Relaxed structures from a DFT study of H at the Σ3 (111)[1-10] symmetric tilt grain boundary (coherent twin) in fcc Al

They can include metastable forms and reference structures, such as a clean host or a free molecule. Learned potentials proposed many of the starting structures, and made any amorphous part.

A bicrystal and its third vector (Al144H), relaxed in r2SCAN:
145
Lattice="8.4739 4.8924 0 -8.4739 4.8924 0 0 0 27.7749" pbc="T T T"
Al -2.111 1.228 0.006
Al 0.713 1.228 0.004
Al -6.348 3.673 0.004
Al -3.522 3.674 0.005
Al -0.699 3.674 0.006
Al 2.126 3.675 0.005
Al 4.951 3.674 0.006
Al -4.935 6.121 0.004
Al -2.11 6.12 0.006
Al 0.714 6.12 0.006
Al 3.539 6.12 0.006
Al -0.699 8.566 0.005
Al -0.698 0.413 2.324
Al -4.935 2.859 2.324
Al -2.11 2.858 2.325
Al 0.714 2.859 2.325
Al 3.539 2.859 2.325
Al -6.348 5.305 2.326
Al -3.523 5.305 2.324
Al -0.698 5.305 2.325
Al 2.126 5.306 2.325
Al 4.951 5.305 2.325
Al -2.111 7.751 2.325
Al 0.714 7.751 2.325
Al -3.523 2.044 4.631
Al -0.699 2.044 4.631
Al 2.126 2.044 4.633
Al -7.761 4.489 4.633
Al -4.934 4.489 4.632
Al -2.111 4.49 4.631
Al 0.714 4.489 4.631
Al 3.539 4.489 4.631
Al 6.364 4.49 4.631
Al -3.522 6.937 4.632
Al -0.698 6.936 4.631
Al 2.126 6.935 4.631
Al -2.111 1.229 6.941
Al 0.714 1.229 6.943
Al -6.347 3.674 6.943
Al -3.522 3.675 6.946
Al -0.699 3.675 6.941
Al 2.127 3.675 6.946
Al 4.952 3.675 6.941
Al -4.934 6.121 6.943
Al -2.109 6.121 6.941
Al 0.714 6.12 6.941
Al 3.539 6.12 6.941
Al -0.698 8.567 6.946
Al -0.701 0.413 9.253
Al -4.933 2.857 9.252
Al -2.106 2.857 9.256
Al 0.713 2.863 9.253
Al 3.541 2.863 9.252
Al -6.347 5.306 9.25
Al -3.519 5.306 9.252
Al -0.698 5.306 9.256
Al 2.127 5.31 9.256
Al 4.952 5.306 9.256
Al -2.114 7.75 9.256
Al 0.713 7.749 9.253
Al 2.127 2.071 11.548
Al -4.911 4.477 11.548
Al 0.692 9.37 11.548
Al -3.516 2.041 11.563
Al -0.693 2.042 11.571
Al -2.104 4.487 11.563
Al 0.715 4.497 11.563
Al 3.54 4.497 11.563
Al 6.359 4.487 11.563
Al -3.526 6.934 11.571
Al -0.703 6.933 11.563
Al 2.127 6.942 11.571
H -6.345 5.306 13.194
Al -2.132 1.237 13.895
Al 0.651 1.266 13.93
Al -3.534 3.682 13.89
Al -0.715 3.69 13.895
Al 2.128 3.661 13.89
Al 4.971 3.691 13.895
Al -2.087 6.13 13.895
Al 0.711 6.098 13.895
Al 3.544 6.098 13.895
Al -4.869 6.159 13.93
Al 2.128 8.493 13.93
Al -0.685 8.575 13.89
Al -3.529 2.046 16.22
Al 2.128 2.045 16.215
Al -0.713 2.053 16.234
Al -7.76 4.49 16.215
Al -4.933 4.49 16.215
Al -2.114 4.496 16.22
Al 0.713 4.483 16.22
Al 3.542 4.484 16.22
Al 6.37 4.496 16.22
Al -3.506 6.946 16.235
Al -0.69 6.938 16.22
Al 2.128 6.918 16.234
Al -0.697 0.414 18.531
Al -4.935 2.859 18.531
Al -2.115 2.862 18.532
Al 0.714 2.859 18.531
Al 3.541 2.859 18.531
Al -6.347 5.306 18.526
Al -3.522 5.307 18.531
Al -0.697 5.306 18.531
Al 2.127 5.3 18.532
Al 4.952 5.306 18.531
Al -2.105 7.755 18.532
Al 0.716 7.751 18.531
Al -2.111 1.228 20.841
Al 0.714 1.228 20.84
Al -6.347 3.674 20.84
Al -3.523 3.675 20.844
Al -0.698 3.675 20.841
Al 2.127 3.674 20.844
Al 4.952 3.675 20.841
Al -4.934 6.121 20.84
Al -2.109 6.121 20.841
Al 0.714 6.12 20.841
Al 3.54 6.12 20.841
Al -0.697 8.567 20.844
Al -3.523 2.043 23.153
Al -0.698 2.044 23.152
Al 2.127 2.043 23.154
Al -7.759 4.49 23.154
Al -4.936 4.49 23.154
Al -2.11 4.49 23.153
Al 0.714 4.49 23.153
Al 3.539 4.49 23.153
Al 6.363 4.49 23.153
Al -3.522 6.936 23.152
Al -0.698 6.935 23.153
Al 2.127 6.936 23.152
Al -0.699 0.413 25.459
Al -4.935 2.858 25.459
Al -2.11 2.859 25.46
Al 0.714 2.859 25.459
Al 3.539 2.859 25.459
Al -6.347 5.305 25.46
Al -3.522 5.305 25.459
Al -0.698 5.305 25.461
Al 2.127 5.305 25.46
Al 4.951 5.305 25.461
Al -2.111 7.751 25.46
Al 0.714 7.751 25.459

A bicrystal and its third vector (Al60H), relaxed in r2SCAN:
61
Lattice="4.237 2.4462 -0.001 -5.6493 4.8924 0.0006 -0.0053 -0.0027 27.7627" pbc="T T T"
Al 0.693 1.218 0.003
Al -3.542 3.662 0.004
Al -0.718 3.662 0.004
Al 2.105 3.664 0.004
Al -2.131 6.109 0.002
Al -2.127 2.85 2.321
Al 0.697 2.85 2.32
Al 3.522 2.85 2.32
Al -3.54 5.296 2.32
Al -0.714 5.296 2.32
Al -0.712 2.037 4.622
Al 2.113 2.037 4.622
Al -4.948 4.483 4.623
Al -2.123 4.483 4.623
Al 0.701 4.482 4.621
Al 0.706 1.223 6.928
Al -3.531 3.671 6.929
Al -0.706 3.669 6.929
Al 2.118 3.671 6.929
Al -2.119 6.116 6.931
Al -2.111 2.857 9.241
Al 0.711 2.86 9.239
Al 3.535 2.86 9.235
Al -3.528 5.303 9.235
Al -0.7 5.302 9.235
Al 2.116 2.064 11.528
Al -4.964 4.474 11.54
Al -2.099 4.471 11.53
Al -0.688 2.041 11.554
Al 0.716 4.501 11.553
H -3.503 5.319 13.18
Al 0.668 1.276 13.924
Al -3.505 3.611 13.925
Al -0.72 3.678 13.884
Al 2.118 3.655 13.884
Al -2.036 6.165 13.921
Al -0.716 2.047 16.234
Al 2.13 2.045 16.215
Al -4.923 4.498 16.23
Al -2.108 4.493 16.216
Al 0.707 4.474 16.233
Al -2.119 2.856 18.534
Al 0.706 2.855 18.533
Al 3.533 2.855 18.53
Al -3.526 5.304 18.528
Al -0.705 5.304 18.53
Al 0.7 1.221 20.838
Al -3.537 3.668 20.839
Al -0.712 3.665 20.838
Al 2.11 3.669 20.838
Al -2.123 6.114 20.838
Al -0.717 2.033 23.148
Al 2.108 2.034 23.149
Al -4.954 4.48 23.148
Al 0.695 4.481 23.147
Al -2.129 4.48 23.15
Al 3.515 2.847 25.448
Al -0.722 5.292 25.448
Al -2.133 2.847 25.451
Al 0.691 2.847 25.45
Al -3.547 5.293 25.452

A bicrystal and its third vector (Al24H), relaxed in r2SCAN:
25
Lattice="2.8246 0 0.0002 0 4.8924 -0.0043 0.0019 -0.0245 27.7647" pbc="T T T"
Al 0.711 1.24 0.01
Al 2.123 3.684 0.007
Al 2.124 0.419 2.32
Al 0.711 2.866 2.318
Al 2.124 2.049 4.613
Al 0.712 4.492 4.617
Al 0.712 1.228 6.912
Al 2.125 3.671 6.921
Al 2.125 0.407 9.214
Al 0.713 2.846 9.216
Al 2.124 2.056 11.542
Al 0.712 4.465 11.488
H 2.125 0.386 13.135
Al 2.125 3.599 13.93
Al 0.713 1.251 13.991
Al 0.713 4.438 16.231
Al 2.125 1.997 16.283
Al 2.125 0.356 18.554
Al 0.713 2.811 18.567
Al 0.713 1.184 20.857
Al 2.126 3.628 20.866
Al 2.126 1.996 23.166
Al 0.714 4.443 23.169
Al 2.126 0.366 25.464
Al 0.714 2.81 25.462
